Within r²SCAN+rVV10, the reaction N-Ta(NtBu)(NEt2)2* + H → N-Ta(NtBu)(NEt2)(NEtCHMe)* + H2 (hydrogen abstraction by a radical; following N-H* + Ta(NtBu)(NEt2)3 → N-Ta(NtBu)(NEt2)2* + HNEt2; the grafted Ta is bonded to one N of the surface) on θ-phase TaN(0001) with one monolayer of NH occupying the lattice sites of the next N layer (0.89 nm² supercell) (remark: a structure isn't fully relaxed; its electronic state is in doubt) is found to have a difference in zero-point energy between the separated products and the separated reactants (products minus reactants) of -0.09 eV.